{"formula": "Sc6Mg2O", "sg": "Fm-3m", "xc": "DFT-LDA", "average DOS within approximately ±0.4 eV of the Fermi level [states/eV per atom]": 1.118}
{"formula": "IrSn2", "sg": "Fm-3m", "case": "Ge substituting for Sn, 12.5% Ge", "xc": "WC", "average DOS within approximately ±0.4 eV of the Fermi level [states/eV per atom]": 0.445}
{"formula": "Al3AgTa2", "sg": "P63/mmc", "xc": "r2SCAN+SOC", "average DOS within approximately ±0.4 eV of the Fermi level [states/eV per atom]": 0.239}
{"formula": "AgPtMo5Nb", "sg": "Pmm2", "xc": "HSE", "average DOS within approximately ±0.4 eV of the Fermi level [states/eV per atom]": 0.762}
{"formula": "Ga4PdPt3Y2", "sg": "C222", "case": "Zn(Ga) defect (site 2 of 3), 1 in 12", "xc": "HSE", "average DOS within approximately ±0.4 eV of the Fermi level [states/eV per atom]": 0.418}
{"formula": "Sn6Ge9Si", "sg": "Cm", "case": "neutral Sn(i) defect, 32-atom cell", "xc": "r²SCAN", "average DOS within approximately ±0.4 eV of the Fermi level [states/eV per atom]": 0.125}
{"formula": "AuMgSb", "sg": "I-4m2", "case": "neutral v(Au) defect, under -2% of biaxial strain in the (001) plane, 24-atom cell", "xc": "r2SCAN+D3(BJ)", "average DOS within approximately ±0.4 eV of the Fermi level [states/eV per atom]": 0.127}
{"formula": "CrTa7", "sg": "R-3m", "case": "neutral v(Ta) defect (site 1 of 3), 32-atom cell", "xc": "HSE", "average DOS within approximately ±0.4 eV of the Fermi level [states/eV per atom]": 0.920}
{"formula": "TlFe2S2", "sg": "I4/mmm", "case": "neutral H(i) defect, 25-atom cell", "xc": "r²SCAN", "average DOS within approximately ±0.4 eV of the Fermi level [states/eV per atom]": 0.489}
{"formula": "Ba3Fe2BiO9", "sg": "P-3m1", "xc": "r²SCAN", "average DOS within approximately ±0.4 eV of the Fermi level [states/eV per atom]": 0.128, "spin polarization around the Fermi energy [%]": 29.09, "maximum atom-resolved spin moment [Bohr magnetons]": 3.700}
{"formula": "ZrTiW2Si8", "sg": "C222", "xc": "MS2", "average DOS within approximately ±0.4 eV of the Fermi level [states/eV per atom]": 0.300}
{"formula": "Fe3Ge", "sg": "Pm-3m", "case": "Ru substituting for Ge, 1 in 8", "xc": "GGA-PBEsol", "average DOS within approximately ±0.4 eV of the Fermi level [states/eV per atom]": 0.998, "spin polarization around the Fermi energy [%]": -25.88, "maximum atom-resolved spin moment [Bohr magnetons]": 2.196}
{"formula": "Pt9CrSc2", "sg": "P4/mmm", "case": "neutral Pt(Sc) defect, 24-atom cell", "xc": "r²SCAN", "average DOS within approximately ±0.4 eV of the Fermi level [states/eV per atom]": 0.894, "spin polarization around the Fermi energy [%]": 19.51, "total spin magnetic moment of the cell [Bohr magnetons]": 5.378, "maximum atom-resolved spin moment [Bohr magnetons]": 3.396}
{"formula": "Co2Zr3Sc2", "sg": "P-1", "xc": "r²SCAN", "average DOS within approximately ±0.4 eV of the Fermi level [states/eV per atom]": 1.079}
{"formula": "Cu2InSe2S", "sg": "Cc", "case": "neutral S-on-Se antisite (next to 2 Cu and 2 In), 36-atom cell", "xc": "GGA-PBEsol", "average DOS within approximately ±0.4 eV of the Fermi level [states/eV per atom]": 0.462}
{"formula": "Ba4Se2IBr", "sg": "P2/m", "case": "neutral I vacancy, 32-atom cell", "xc": "r2SCAN+SOC", "average DOS within approximately ±0.4 eV of the Fermi level [states/eV per atom]": 0.469}
{"formula": "Ni4RhTa", "sg": "F-43m", "xc": "HSE", "average DOS within approximately ±0.4 eV of the Fermi level [states/eV per atom]": 0.612}
{"formula": "Al3Zn3Hf", "sg": "R-3m", "xc": "r2SCAN+SOC", "average DOS within approximately ±0.4 eV of the Fermi level [states/eV per atom]": 0.315}
{"formula": "SnSc5Te5", "sg": "C2/m", "xc": "GGA-PBEsol", "average DOS within approximately ±0.4 eV of the Fermi level [states/eV per atom]": 0.304}
{"formula": "NiAs-type TiSe", "case": "Zr(Ti) defect, 1 in 18", "xc": "GGA-PBEsol", "average DOS within approximately ±0.4 eV of the Fermi level [states/eV per atom]": 0.602}
{"formula": "NbTaN2", "sg": "P3m1", "case": "O(N) defect (site 3 of 8), 12.5% O", "xc": "HSE12s", "average DOS within approximately ±0.4 eV of the Fermi level [states/eV per atom]": 0.211}
{"formula": "AlB2", "sg": "P6/mmm", "case": "Pd(Al) defect, 1 in 24", "xc": "WC", "average DOS within approximately ±0.4 eV of the Fermi level [states/eV per atom]": 0.134}
{"formula": "MnAu14Ge", "sg": "Amm2", "case": "neutral Au vacancy (site 6 of 7), 32-atom cell", "xc": "r²SCAN", "average DOS within approximately ±0.4 eV of the Fermi level [states/eV per atom]": 0.340, "spin polarization around the Fermi energy [%]": -5.77, "total spin magnetic moment of the cell [Bohr magnetons]": 8.47, "maximum atom-resolved spin moment [Bohr magnetons]": 4.385}
{"formula": "Pd4MgAs2", "sg": "P1", "case": "neutral As(Mg) defect (12-fold site), 28-atom cell", "xc": "r²SCAN", "average DOS within approximately ±0.4 eV of the Fermi level [states/eV per atom]": 0.391}
{"formula": "Zn2AgSr3Ba3", "sg": "P31m", "case": "Ga(Zn) defect, 1 in 6", "xc": "HSE", "average DOS within approximately ±0.4 eV of the Fermi level [states/eV per atom]": 1.009}
{"formula": "Sc5SiTe5", "sg": "P-1", "case": "neutral v(Te) defect (site 1 of 3), 33-atom cell", "xc": "HSE", "average DOS within approximately ±0.4 eV of the Fermi level [states/eV per atom]": 0.372}
{"formula": "PtPb2", "sg": "I4/mcm", "case": "Bi substituting for Pb, 1 in 16", "xc": "OFR2", "average DOS within approximately ±0.4 eV of the Fermi level [states/eV per atom]": 0.483}
{"formula": "Mo2TiHfN2", "sg": "Pm", "case": "neutral Ti(Hf) defect, 24-atom cell", "xc": "GGA-PBEsol", "average DOS within approximately ±0.4 eV of the Fermi level [states/eV per atom]": 0.477}
{"formula": "Ti6Al2N", "sg": "Fm-3m", "case": "neutral Ti vacancy, 36-atom cell", "xc": "HSE", "average DOS within approximately ±0.4 eV of the Fermi level [states/eV per atom]": 0.664}
{"formula": "La8IrRuZn6", "sg": "Cmmm", "xc": "r²SCAN", "average DOS within approximately ±0.4 eV of the Fermi level [states/eV per atom]": 0.708, "mixing enthalpy with respect to I4/mmm La4RuZn3 and I4/mmm La4IrZn3 [meV/atom]": -0.611}
{"formula": "Ni7Ge4", "sg": "P-6m2", "case": "neutral Ni(Ge) defect (10-fold site), 33-atom cell", "xc": "r²SCAN", "average DOS within approximately ±0.4 eV of the Fermi level [states/eV per atom]": 0.591}
{"formula": "AlTa3B8", "sg": "P6/mmm", "case": "neutral Ta(Al) defect, 48-atom cell", "xc": "GGA-PBEsol", "average DOS within approximately ±0.4 eV of the Fermi level [states/eV per atom]": 0.265}